Simulation summary

Task: estimate the DFT (LDA) result for vacancy-compensated Gd-doped HfO₂ (monoclinic, P21/c) with 6.25% Gd on cation sites and 1.56% vacancies on O sites (lattice-matched to the polar phase's (001) plane under -3% biaxial strain, own minimum-energy orientation, cation disorder from a single Hf₃₀Gd₂O₆₃ SQS) (remark: not checked against measurements).
Answer: energy above the polar Pca2_1 film -14.1 meV per formula unit